At the r²SCAN level, orthorhombic Nb₂RuIrO₈ [Imm2, No. 44] (ε_biax = +1% in the (001) plane) shows a maximum local spin moment of 0.726 Bohr magnetons, a strain-induced change in total energy of 2.465 meV per atom and an average in-plane stress (tensile positive) of 3.764 GPa. According to PET-OMat-S (machine-learned potential), monoclinic ordered PbMg₀.₅Cd₀.₅SnSe₃ [C2, No. 5] (ε_biax = -0.5% in the (010) plane) has a volume of 26.7 Å3/atom. At the r²SCAN level, tetragonal BeMnS₂ [I4̄2d, No. 122] (1.5 GPa) shows a volume of 17.2 Å3/atom. At the r²SCAN level, rhombohedral MgNiSn₂O₆ [R3, No. 146] (↑↓↑↓ spin stacking of (0001) planes) shows a crystallographic density Dx of 6.180 g/cm3 and an average nearest-neighbor distance of 2.037 Å. According to vdW-DF3-opt1, triclinic ZrTeFI [P1, No. 1] (remark: doubtful: it includes the strain energy of another functional's geometry) has a total energy with respect to the R3m configuration with 40% unlike-atom pairs of 10.90 meV per atom. According to GGA-PBEsol, monoclinic Pt₂AsN₃ [P2₁, No. 4] (remark: doubtful: the gap is so narrow that the bands may be crossed or inverted) has a theoretical smallest valence-to-conduction band gap at the same k-point of 0.487 eV. At the GW (G₀W₀@r2SCAN) level, KScSe2 [P4/mbm] shows a theoretical band gap Eg of 2.32 eV. According to MACE-MPA-0 (machine-learned potential), hexagonal NiMoSb₂ [P6₃/mmc, No. 194] has a B0 of 136 GPa.